DFT results

r²SCAN run on cubic Rh2ULu (Fm-3m) finished: average volume per atom = 19.6 A^3/atom